Simulation summary

With r2SCAN+D3(BJ), we obtain for the (110) facet of WVO4 (space group I4_1md, no. 109) (film thickness 9.4 Å) an electronic DOS in a window of about ±0.2 eV centered on the Fermi energy of 0.279 states/eV per atom.

With r2SCAN+D3(BJ), we obtain for InGaNAs (space group R3m, no. 160) a formation energy from the elements of -0.06 eV per atom.

With HSE06, we obtain for the (11-20) surface of GaAl3P3As (space group P3m1) (5.8 Å film) a calculated min. direct gap of 1.921 eV.

With r2SCAN, we obtain for zinc-site indium (In_Zn) in BaMgZn2Al2 (space group P-3m1, no. 164) (1 in every 8 substituted) an electronic DOS in a window of about ±0.4 eV centered on the Fermi energy of 0.439 states/eV per atom.